First-principles data

crystal & symmetry & system & theory & remark & result \\
\hline
LaScGa6 & P4/mmm & neutral N interstitial, 32-atom cell, from the pure elements & HSE06 & doubtful: it includes the strain energy of another functional's geometry & E_f 0.57 eV \\
MgCd5La8Ge2 & I4/mmm, #139 & - & r2SCAN & - & mean density of states in a window of roughly ±0.4 eV centred on E_F 0.894 states/eV per atom; energy relative to the composition-weighted average of Mg3La4Ge and Cd3La4Ge in their P4/mmm forms 1.745 meV atom⁻¹ \\
KPbBi & P6_3mc, #186 & (11-20)-oriented surface, thickness t = 9.3 Å & BEEF-vdW & doubtful: it includes the strain energy of another functional's geometry & surface energy 0.31 J m-2 \\
TiTaNb2Co8 & P3m1 & - & r2SCAN & doubtful & a 4.780 Å; unit cell dimension c 7.773 Å \\
BiIn2GaS6 & P21/m & (010) surface, 7.6 Å film & LDA & doubtful: it includes the strain energy of another functional's geometry & surface energy 0.55 J m-2 \\
Rb5H3Cl2 & C2/m, #12 & (100)-oriented surface, thickness t = 6.2 Å & GAM & - & VBM depth below vacuum 3.46 eV \\
Ti3PtSi4 & Pm, #6 & V(Ti) (q = 0) (site 1 of 3), supercell size: 32 atoms & v2-sregTM & - & mean density of states in a window of roughly ±0.4 eV centred on E_F 0.552 states/eV per atom \\
Sr3InAlSi2 & Imm2 & (010) surface, 4.8 Å film & LDA & - & mean density of states in a window of roughly ±0.2 eV centred on E_F 0.662 states/eV per atom \\
CaPb2Br6 & - & Pb(Br) (q = 0) (next to 3 Pb) in a sheet, supercell size: 27 atoms & PBEsol & - & net spin magnetization integrated over the cell 1 μ_B; maximum site-projected spin moment 0.307 μ_B \\
Fe2SSe & P4mm, #99 & - & rev-vdW-DF2 & - & volume 17.0 Å3/atom \\
CsH2I & Pmmn, #59 & - & HSE06+SOC & - & calculated maximum bandgap in the neighbourhood of the Fermi energy 5.195 eV; calculated E_LUMO − E_HOMO 5.195 eV \\
Ba3La6Co2Cu & P-31m, #162 & - & PET-OMat-S (machine-learned potential) & - & G_H 6.98 GPa; isotropic Young's modulus in the Voigt–Reuss–Hill (VRH) scheme 18.49 GPa; highest Γ-point phonon frequency of the simulation cell 142.3 cm-1; VRH Poisson's ratio 0.324; speed of sound (longitudinal, polycrystalline) 2.288 km s⁻¹; transverse elastic wave velocity in the polycrystal 1.167 km s⁻¹ \\